Relaxed structures from a DFT study of (CH3)2NNH2 adsorbed on Mo(110) precovered with 2.9 (CH3)3CN per nm²

They can include metastable forms and reference structures, such as a clean host or a free molecule. Learned potentials proposed many of the starting structures, and made any amorphous part.

A slab (C22H53Mo100N7), relaxed in rev-vdW-DF2 with the first 50 atoms held:
182
Lattice="13.6343 0 0 -4.5448 12.8545 0 0 0 25" pbc="T T F"
Mo 0 0 6
Mo 2.727 0 6
Mo 5.454 0 6
Mo 8.181 0 6
Mo 10.907 0 6
Mo -0.909 2.571 6
Mo 1.818 2.571 6
Mo 4.545 2.571 6
Mo 7.272 2.571 6
Mo 9.998 2.571 6
Mo -1.818 5.142 6
Mo 0.909 5.142 6
Mo 3.636 5.142 6
Mo 6.363 5.142 6
Mo 9.089 5.142 6
Mo -2.727 7.713 6
Mo 0 7.713 6
Mo 2.727 7.713 6
Mo 5.454 7.713 6
Mo 8.181 7.713 6
Mo -3.636 10.284 6
Mo -0.909 10.284 6
Mo 1.818 10.284 6
Mo 4.545 10.284 6
Mo 7.272 10.284 6
Mo 0.909 1.286 8.226
Mo 3.636 1.286 8.226
Mo 6.363 1.286 8.226
Mo 9.089 1.286 8.226
Mo 11.816 1.286 8.226
Mo 0 3.856 8.226
Mo 2.727 3.856 8.226
Mo 5.454 3.856 8.226
Mo 8.181 3.856 8.226
Mo 10.907 3.856 8.226
Mo -0.909 6.427 8.226
Mo 1.818 6.427 8.226
Mo 4.545 6.427 8.226
Mo 7.272 6.427 8.226
Mo 9.999 6.427 8.226
Mo -1.818 8.998 8.226
Mo 0.909 8.998 8.226
Mo 3.636 8.998 8.226
Mo 6.363 8.998 8.226
Mo 9.089 8.998 8.226
Mo -2.727 11.569 8.226
Mo 0 11.569 8.226
Mo 2.727 11.569 8.226
Mo 5.454 11.569 8.226
Mo 8.181 11.569 8.226
Mo -0.892 2.58 10.429
Mo 4.554 2.572 10.447
Mo -1.806 5.138 10.448
Mo 0.903 5.13 10.414
Mo 6.359 5.129 10.445
Mo 9.096 5.163 10.444
Mo 1.828 10.273 10.449
Mo 4.548 10.282 10.397
Mo 9.984 10.299 10.416
Mo 0.893 12.842 10.438
Mo 2.718 0.008 10.491
Mo 10.904 0.002 10.467
Mo 1.823 2.577 10.476
Mo 7.268 2.573 10.476
Mo 10 2.588 10.457
Mo 3.626 5.144 10.456
Mo 0.005 7.709 10.463
Mo 2.719 7.71 10.467
Mo 5.455 7.707 10.478
Mo 8.189 7.71 10.476
Mo 10.898 7.728 10.465
Mo -0.923 10.287 10.457
Mo 7.272 10.287 10.479
Mo 3.625 12.845 10.47
Mo 9.086 12.85 10.481
Mo 11.741 1.245 12.601
Mo 9.084 1.27 12.601
Mo 10.88 3.825 12.57
Mo -0.024 3.915 12.643
Mo 2.749 3.866 12.551
Mo 5.431 3.879 12.632
Mo 8.173 3.856 12.645
Mo -0.908 6.431 12.569
Mo 4.641 6.395 12.603
Mo 10.033 6.395 12.642
Mo 1.837 6.46 12.616
Mo -1.809 8.994 12.569
Mo 0.882 9.018 12.648
Mo 3.645 9.021 12.647
Mo 6.272 9.042 12.59
Mo 0.048 11.541 12.613
Mo 2.734 11.596 12.568
Mo 3.612 1.24 12.677
Mo 0.865 1.346 12.656
Mo 6.353 1.295 12.661
Mo 7.292 6.461 12.667
Mo 9.116 9.032 12.656
Mo 5.437 11.52 12.658
Mo 8.21 11.539 12.674
Mo -2.74 11.581 12.678
N 8.681 7.401 13.943
N 2.276 8.046 13.937
N 6.774 2.905 13.956
N -1.278 12.423 13.988
N 6.803 12.53 13.983
N 0.28 1.945 14.792
H 12.94 1.617 14.87
N 0.242 3.408 14.949
H 2.355 3.446 14.982
H 4.695 11.341 15.228
H 9.379 0.912 15.328
H 11.806 3.541 15.344
H 8.254 4.593 15.329
H 3.17 5.877 15.291
H 4.425 7.128 15.335
H 9.881 9.357 15.322
H 0.307 10.608 15.281
H 1.078 12.203 15.326
C 6.79 3.007 15.448
H 5.606 4.847 15.41
C 8.725 7.532 15.434
C 2.416 7.936 15.417
H 8.13 9.617 15.492
H -1.938 10.207 15.5
H 6.127 10.308 15.475
C -1.123 12.209 15.464
C 6.54 12.459 15.459
H 0.816 1.528 15.572
H 4.653 3.368 15.62
C 1.503 3.803 15.593
H 9.874 5.663 15.619
H 0.598 6.738 15.554
H 10.852 7.145 15.634
H 3.982 9.401 15.615
H 7.421 0.932 15.708
H 3.592 1.527 15.67
H 10.887 1.766 15.703
H 8.956 3.008 15.674
H 1.523 4.891 15.662
C 3.439 6.839 15.748
H 6.595 7.812 15.704
H 2.352 10.106 15.691
H -3.158 11.492 15.69
C 0.259 11.607 15.749
H 8.59 11.765 15.674
C -0.879 3.821 15.824
H 7.088 6.111 15.756
C 8.971 8.989 15.815
C 5.651 11.254 15.775
C 10.319 0.847 15.902
H 5.677 1.212 15.863
C 8.1 3.66 15.889
C 5.596 3.861 15.9
H -0.854 4.915 15.911
H 0.345 8.455 15.869
C 9.902 6.702 15.976
C 7.384 7.123 16.049
C 1.046 7.622 16.035
C 2.962 9.246 15.992
C -2.14 11.186 15.962
C 6.661 1.629 16.09
C 3.215 0.665 16.238
C 7.849 12.326 16.258
H 2.144 0.821 16.446
H 12.822 0.448 16.529
H 1.577 3.362 16.608
H -0.787 3.356 16.825
H 3.553 6.706 16.837
H 0.421 11.488 16.834
H 9.095 9.096 16.907
H 5.424 11.211 16.854
H 10.066 0.805 16.975
H 8.089 3.895 16.967
H 5.61 4.007 16.993
H 9.892 6.698 17.079
H 7.431 7.171 17.15
H 1.136 7.447 17.12
H 3.002 9.202 17.094
H -2.081 11.075 17.059
H 3.718 0.635 17.218
H 6.764 1.7 17.186
H 7.675 11.788 17.203

A slab (C22H53Mo100N7), relaxed in rev-vdW-DF2 with the first 50 atoms held:
182
Lattice="13.6343 0 0 -4.5448 12.8545 0 0 0 25" pbc="T T F"
Mo 0 0 6
Mo 2.727 0 6
Mo 5.454 0 6
Mo 8.181 0 6
Mo 10.907 0 6
Mo -0.909 2.571 6
Mo 1.818 2.571 6
Mo 4.545 2.571 6
Mo 7.272 2.571 6
Mo 9.998 2.571 6
Mo -1.818 5.142 6
Mo 0.909 5.142 6
Mo 3.636 5.142 6
Mo 6.363 5.142 6
Mo 9.089 5.142 6
Mo -2.727 7.713 6
Mo 0 7.713 6
Mo 2.727 7.713 6
Mo 5.454 7.713 6
Mo 8.181 7.713 6
Mo -3.636 10.284 6
Mo -0.909 10.284 6
Mo 1.818 10.284 6
Mo 4.545 10.284 6
Mo 7.272 10.284 6
Mo 0.909 1.286 8.226
Mo 3.636 1.286 8.226
Mo 6.363 1.286 8.226
Mo 9.089 1.286 8.226
Mo 11.816 1.286 8.226
Mo 0 3.856 8.226
Mo 2.727 3.856 8.226
Mo 5.454 3.856 8.226
Mo 8.181 3.856 8.226
Mo 10.907 3.856 8.226
Mo -0.909 6.427 8.226
Mo 1.818 6.427 8.226
Mo 4.545 6.427 8.226
Mo 7.272 6.427 8.226
Mo 9.999 6.427 8.226
Mo -1.818 8.998 8.226
Mo 0.909 8.998 8.226
Mo 3.636 8.998 8.226
Mo 6.363 8.998 8.226
Mo 9.089 8.998 8.226
Mo -2.727 11.569 8.226
Mo 0 11.569 8.226
Mo 2.727 11.569 8.226
Mo 5.454 11.569 8.226
Mo 8.181 11.569 8.226
Mo -0.881 2.576 10.432
Mo 7.282 2.597 10.432
Mo 10.011 2.569 10.439
Mo 0.895 5.128 10.413
Mo 8.161 7.722 10.404
Mo -0.933 10.261 10.433
Mo 4.529 10.299 10.4
Mo 0.004 -0.001 10.492
Mo 2.725 0.009 10.454
Mo 5.439 0.004 10.453
Mo 8.175 0.01 10.473
Mo 1.817 2.571 10.473
Mo 4.542 2.56 10.452
Mo -1.806 5.132 10.451
Mo 3.635 5.136 10.487
Mo 6.357 5.144 10.491
Mo 9.084 5.16 10.455
Mo 0.001 7.703 10.453
Mo 2.735 7.703 10.465
Mo 5.449 7.72 10.481
Mo 10.888 7.712 10.461
Mo 1.808 10.284 10.469
Mo 7.264 10.284 10.479
Mo 9.992 10.288 10.483
Mo 6.373 12.845 10.465
Mo 3.649 1.28 12.644
Mo 6.367 1.301 12.632
Mo 8.984 1.33 12.615
Mo 11.743 1.273 12.587
Mo 8.222 3.829 12.633
Mo 10.918 3.823 12.565
Mo 2.78 3.882 12.555
Mo -0.887 6.412 12.58
Mo 1.793 6.437 12.619
Mo 10.002 6.425 12.554
Mo 0.842 9.044 12.607
Mo 6.362 8.981 12.568
Mo 9.071 8.965 12.638
Mo 3.625 9.074 12.64
Mo -0.023 11.539 12.613
Mo 2.768 11.536 12.619
Mo 5.395 11.548 12.641
Mo 0.978 1.248 12.668
Mo -0.037 3.883 12.652
Mo 5.478 3.906 12.676
Mo 7.27 6.44 12.655
Mo 4.476 6.509 12.704
Mo -1.789 8.983 12.652
Mo -2.782 11.547 12.682
Mo 8.105 11.582 12.701
N 5.142 0.2 13.917
N 6.944 4.808 13.964
N 2.988 7.543 13.951
N -3.175 9.89 13.967
N 6.718 12.626 13.986
N 0.422 1.846 14.793
H 13.106 1.458 14.869
N 0.298 3.305 14.933
H 2.409 3.47 14.932
H 9.004 0.882 14.964
H 4.693 11.257 15.096
H 8.475 8.57 15.219
H 0.862 8.67 15.197
H -0.341 10.951 15.263
C 5.162 0.063 15.407
H 10.379 1.95 15.379
H 11.874 3.29 15.397
C 2.813 7.725 15.431
C -3.355 9.774 15.449
H 3.117 9.877 15.383
H 8.178 10.306 15.395
C 6.296 12.674 15.428
H 3.051 0.527 15.535
H 8.278 3.035 15.51
C 1.54 3.783 15.547
H 9.22 4.548 15.5
C 7.056 4.835 15.455
H 0.767 6.927 15.485
H 6.421 6.933 15.539
H 10.838 7.666 15.546
H 1.404 10.906 15.521
C 9.891 0.998 15.626
H 0.975 1.468 15.583
H 6.78 1.524 15.571
H 1.485 4.871 15.596
H 8.176 6.67 15.61
H -3.38 11.935 15.587
H 4.113 1.946 15.71
H 4.908 4.595 15.652
H 3.226 5.609 15.681
H -1.428 8.789 15.734
H 4.595 8.924 15.654
C 8.809 9.477 15.748
H 6.189 10.506 15.698
H 2.746 12.688 15.697
H 5.824 3.097 15.812
C -0.824 3.671 15.828
C 1.323 7.837 15.765
C 0.487 11.442 15.799
C 5.546 11.392 15.785
C 8.309 4.064 15.893
H -0.885 4.767 15.856
C 7.206 6.276 15.947
C 3.525 8.992 15.895
C 6.498 0.544 15.976
C 3.996 0.885 15.973
C -2.488 8.627 15.988
C 5.825 4.162 16.064
H 8.351 12.273 16.077
C 3.444 6.554 16.184
H 4.534 6.669 16.213
C -2.978 11.081 16.157
H -1.897 11.205 16.228
C 7.472 12.834 16.41
H 12.291 1.033 16.557
H 1.661 3.363 16.569
H 9.509 1.044 16.66
H -0.661 3.27 16.847
H 1.176 8.04 16.839
H 8.641 9.334 16.829
H 5.15 11.442 16.813
H 0.334 11.331 16.886
H 8.372 4.027 16.994
H 7.178 6.321 17.049
H 3.414 9.127 16.984
H 6.458 0.607 17.076
H 3.943 0.793 17.071
H -2.58 8.563 17.085
H 5.814 4.262 17.163
H 3.081 6.508 17.224
H -3.392 11.101 17.178
H 7.185 12.45 17.401

A slab (C22H53Mo100N7), relaxed in rev-vdW-DF2 with the first 50 atoms held:
182
Lattice="13.6343 0 0 -4.5448 12.8545 0 0 0 25" pbc="T T F"
Mo 0 0 6
Mo 2.727 0 6
Mo 5.454 0 6
Mo 8.181 0 6
Mo 10.907 0 6
Mo -0.909 2.571 6
Mo 1.818 2.571 6
Mo 4.545 2.571 6
Mo 7.272 2.571 6
Mo 9.998 2.571 6
Mo -1.818 5.142 6
Mo 0.909 5.142 6
Mo 3.636 5.142 6
Mo 6.363 5.142 6
Mo 9.089 5.142 6
Mo -2.727 7.713 6
Mo 0 7.713 6
Mo 2.727 7.713 6
Mo 5.454 7.713 6
Mo 8.181 7.713 6
Mo -3.636 10.284 6
Mo -0.909 10.284 6
Mo 1.818 10.284 6
Mo 4.545 10.284 6
Mo 7.272 10.284 6
Mo 0.909 1.286 8.226
Mo 3.636 1.286 8.226
Mo 6.363 1.286 8.226
Mo 9.089 1.286 8.226
Mo 11.816 1.286 8.226
Mo 0 3.856 8.226
Mo 2.727 3.856 8.226
Mo 5.454 3.856 8.226
Mo 8.181 3.856 8.226
Mo 10.907 3.856 8.226
Mo -0.909 6.427 8.226
Mo 1.818 6.427 8.226
Mo 4.545 6.427 8.226
Mo 7.272 6.427 8.226
Mo 9.999 6.427 8.226
Mo -1.818 8.998 8.226
Mo 0.909 8.998 8.226
Mo 3.636 8.998 8.226
Mo 6.363 8.998 8.226
Mo 9.089 8.998 8.226
Mo -2.727 11.569 8.226
Mo 0 11.569 8.226
Mo 2.727 11.569 8.226
Mo 5.454 11.569 8.226
Mo 8.181 11.569 8.226
Mo 2.726 0.023 10.418
Mo -0.906 2.58 10.447
Mo 0.882 5.13 10.432
Mo 0.008 7.724 10.442
Mo 8.166 7.717 10.399
Mo 4.55 10.292 10.382
Mo 0.003 0.014 10.472
Mo 5.441 0.014 10.46
Mo 8.18 0.003 10.463
Mo 10.913 0.009 10.471
Mo 1.835 2.564 10.454
Mo 4.546 2.561 10.452
Mo 7.263 2.582 10.476
Mo 9.991 2.552 10.452
Mo -1.814 5.134 10.473
Mo 3.623 5.144 10.473
Mo 9.088 5.138 10.475
Mo 6.356 5.152 10.481
Mo -2.724 7.716 10.478
Mo 2.729 7.702 10.464
Mo 5.449 7.718 10.479
Mo -3.633 10.288 10.472
Mo -0.916 10.289 10.462
Mo 1.829 10.282 10.452
Mo 7.268 10.277 10.463
Mo -0.014 11.558 12.535
Mo 6.399 1.242 12.646
Mo 0.894 1.263 12.587
Mo 0.036 3.813 12.617
Mo 2.758 3.877 12.569
Mo 5.454 3.99 12.622
Mo 1.785 6.434 12.629
Mo 9.927 6.492 12.559
Mo 0.844 9.005 12.604
Mo 6.369 8.998 12.572
Mo 3.649 9.073 12.62
Mo 5.397 11.548 12.626
Mo -2.742 11.555 12.632
Mo 2.724 11.556 12.572
Mo 8.172 11.551 12.587
Mo 11.804 1.245 12.672
Mo 3.601 1.293 12.668
Mo 9.069 1.32 12.675
Mo 8.242 3.85 12.658
Mo 10.911 3.852 12.652
Mo -0.903 6.41 12.676
Mo 4.474 6.51 12.713
Mo 7.265 6.458 12.662
Mo -1.799 8.961 12.662
Mo 9.076 8.978 12.667
N -1.32 4.792 13.936
N 3.004 7.584 13.945
N 10.42 0.257 13.968
N 6.888 4.773 13.987
N -3.177 9.966 13.956
N 5.689 1.633 14.768
H 5.656 2.663 14.827
H 0.514 12.027 14.94
N 4.313 1.149 14.958
H 0.683 8.391 15.011
H 5.328 10.739 15.127
H 1.841 9.75 15.237
H 10.644 3.279 15.323
H 8.73 6.246 15.32
H 7.216 7.169 15.277
H 7.068 10.998 15.333
H 3.436 3.018 15.402
C -1.362 4.726 15.428
H 5.037 5.987 15.396
C 2.743 7.772 15.411
C -3.199 10.04 15.448
H -3.015 12.228 15.429
C 5.871 12.827 15.441
H 6.29 1.288 15.537
H -0.365 2.789 15.495
C 6.942 5.015 15.465
H 1.524 5.995 15.466
H -1.029 10.296 15.49
H 12.482 0.623 15.61
H 8.424 3.423 15.574
H 0.744 4.168 15.601
H 10.139 4.945 15.634
C 1.565 8.742 15.589
H 8.428 9.206 15.621
H 8.973 11.635 15.576
H 3.712 12.603 15.579
C -0.108 12.681 15.584
C 7.718 6.303 15.746
H -0.316 6.63 15.66
H -2.086 6.728 15.737
H 9.743 8.011 15.72
C 6.078 11.329 15.682
H -1.105 12.26 15.706
H 8.839 1.424 15.805
H -1.57 8.648 15.776
H 4.056 9.445 15.787
C 3.541 2.027 15.867
C -0.241 3.797 15.918
C 10.909 4.2 15.867
H 4.932 4.298 15.915
H 4.893 7.887 15.88
C -3.629 11.44 15.896
C 9.053 0.368 16.027
H 2.536 1.595 15.975
C 5.533 5.212 15.999
H 3.178 5.704 15.999
C -1.216 6.124 16.027
C 2.358 6.427 16.035
C 9.442 9.025 16.012
C -1.803 9.698 15.985
C 3.953 8.402 16.112
C 11.535 0.728 16.163
C 7.629 3.849 16.2
H 11.309 1.792 16.254
H 6.921 3.05 16.459
H 1.252 8.81 16.645
H 0.381 12.767 16.578
H 7.796 6.491 16.83
H 5.984 11.088 16.755
H 4.032 2.099 16.857
H -0.253 3.726 17.019
H 10.884 4 16.952
H -3.582 11.537 16.994
H 9.049 0.227 17.121
H 8.073 4.194 17.146
H 5.538 5.532 17.054
H -1.172 6.078 17.128
H 2.042 6.555 17.083
H 9.41 9.078 17.114
H -1.751 9.856 17.076
H 11.677 0.322 17.179
H 3.805 8.395 17.205

A slab (C22H53Mo100N7), relaxed in rev-vdW-DF2 with the first 50 atoms held:
182
Lattice="13.6343 0 0 -4.5448 12.8545 0 0 0 25" pbc="T T F"
Mo 0 0 6
Mo 2.727 0 6
Mo 5.454 0 6
Mo 8.181 0 6
Mo 10.907 0 6
Mo -0.909 2.571 6
Mo 1.818 2.571 6
Mo 4.545 2.571 6
Mo 7.272 2.571 6
Mo 9.998 2.571 6
Mo -1.818 5.142 6
Mo 0.909 5.142 6
Mo 3.636 5.142 6
Mo 6.363 5.142 6
Mo 9.089 5.142 6
Mo -2.727 7.713 6
Mo 0 7.713 6
Mo 2.727 7.713 6
Mo 5.454 7.713 6
Mo 8.181 7.713 6
Mo -3.636 10.284 6
Mo -0.909 10.284 6
Mo 1.818 10.284 6
Mo 4.545 10.284 6
Mo 7.272 10.284 6
Mo 0.909 1.286 8.226
Mo 3.636 1.286 8.226
Mo 6.363 1.286 8.226
Mo 9.089 1.286 8.226
Mo 11.816 1.286 8.226
Mo 0 3.856 8.226
Mo 2.727 3.856 8.226
Mo 5.454 3.856 8.226
Mo 8.181 3.856 8.226
Mo 10.907 3.856 8.226
Mo -0.909 6.427 8.226
Mo 1.818 6.427 8.226
Mo 4.545 6.427 8.226
Mo 7.272 6.427 8.226
Mo 9.999 6.427 8.226
Mo -1.818 8.998 8.226
Mo 0.909 8.998 8.226
Mo 3.636 8.998 8.226
Mo 6.363 8.998 8.226
Mo 9.089 8.998 8.226
Mo -2.727 11.569 8.226
Mo 0 11.569 8.226
Mo 2.727 11.569 8.226
Mo 5.454 11.569 8.226
Mo 8.181 11.569 8.226
Mo -0.908 2.587 10.437
Mo 0.888 5.136 10.434
Mo 6.345 5.147 10.409
Mo 0.006 7.717 10.433
Mo -3.636 10.312 10.413
Mo 4.541 10.284 10.393
Mo -1.813 12.846 10.436
Mo 5.444 0.008 10.47
Mo 10.902 0.011 10.469
Mo 13.623 0.017 10.462
Mo 1.826 2.557 10.456
Mo 4.553 2.562 10.478
Mo 7.267 2.574 10.466
Mo 9.99 2.557 10.451
Mo 3.633 5.145 10.478
Mo 9.082 5.137 10.477
Mo 11.814 5.141 10.477
Mo -2.726 7.718 10.476
Mo 2.726 7.708 10.467
Mo 5.449 7.718 10.483
Mo 8.189 7.705 10.47
Mo -0.908 10.287 10.451
Mo 1.814 10.3 10.472
Mo 7.265 10.287 10.475
Mo 3.641 12.85 10.463
Mo -2.75 11.575 12.55
Mo 0.895 1.296 12.579
Mo 11.805 1.272 12.646
Mo 0.036 3.828 12.63
Mo 2.658 3.9 12.578
Mo 8.212 3.868 12.572
Mo 10.913 3.88 12.641
Mo 1.822 6.439 12.64
Mo 7.231 6.423 12.649
Mo -1.849 8.964 12.559
Mo 0.829 8.987 12.555
Mo 9.079 9.019 12.631
Mo 6.277 9.074 12.608
Mo 2.708 11.547 12.567
Mo 8.236 11.51 12.6
Mo 5.407 11.551 12.641
Mo 3.665 1.305 12.669
Mo 6.418 1.275 12.651
Mo 9.074 1.318 12.655
Mo 5.456 3.898 12.651
Mo -0.915 6.422 12.659
Mo 4.58 6.405 12.675
Mo 9.942 6.463 12.693
Mo 3.631 9.006 12.658
Mo -0.073 11.565 12.713
N 10.464 0.293 13.941
N 5.071 2.24 13.941
N -1.292 4.798 13.937
N 3.174 7.417 13.96
N 8.552 7.474 13.957
H 6.459 8.728 14.94
H -0.442 10.065 15.005
N -0.2 11.078 15.033
H -2.544 12.299 14.994
H 0.912 8.16 15.17
H 5.354 10.821 15.211
H 0.807 11.125 15.243
H 7.821 11.74 15.218
H 5.358 4.541 15.307
H 7.864 9.804 15.258
C 10.529 0.048 15.416
C 5.119 2.375 15.429
H 10.316 3.773 15.355
C -1.393 4.81 15.424
H 1.95 5.516 15.357
H 10.221 5.53 15.355
C 2.968 7.456 15.44
C 8.315 7.694 15.419
H 6.928 1.179 15.545
H 3.109 3.204 15.548
H 6.884 3.644 15.49
H 6.729 6.227 15.521
H -1.383 6.988 15.52
H 2.119 9.435 15.527
H 12.637 0.593 15.62
H -0.888 2.697 15.564
H 10.142 8.847 15.577
C 7.363 8.88 15.57
H 4.025 11.952 15.568
H 3.182 1.433 15.73
H 9.089 1.64 15.788
C 5.828 3.677 15.807
H 0.498 3.78 15.764
C 10.765 4.679 15.789
H 0.202 6.233 15.778
C 1.809 8.405 15.769
H 4.437 9.011 15.8
H -2.754 10.721 15.842
C 5.08 11.72 15.79
C 7.432 12.588 15.813
H 5.413 0.271 15.867
H 3.635 5.445 15.881
H 8.317 5.567 15.943
H 5.074 7.348 15.933
C -2.315 11.736 15.92
C 5.935 1.219 16.022
C 3.69 2.374 15.983
C -0.57 3.653 16.002
C 2.713 6.035 15.959
C -0.865 6.133 15.985
C 7.674 6.45 16.04
H 10.782 2.086 16.117
C 4.213 7.992 16.143
N -0.88 11.722 16.137
C 10.05 1.278 16.188
C 9.611 8.072 16.151
H 10.285 7.221 16.279
H 7.008 8.993 16.609
H 1.538 8.355 16.837
H -2.792 12.267 16.759
H 5.793 3.841 16.897
H 10.607 4.672 16.881
H 5.177 11.483 16.862
H 7.503 12.314 16.879
H 2.394 6.048 17.014
H 6.073 1.369 17.106
H 3.694 2.488 17.08
H -0.682 3.604 17.098
H -1.013 6.177 17.078
H 7.46 6.614 17.109
H 4.053 8.017 17.235
H 9.374 8.47 17.151
H 9.916 1.03 17.254
H -0.839 9.978 17.386
C -0.529 11.047 17.381
H 0.56 11.098 17.536
H -1.024 11.562 18.217
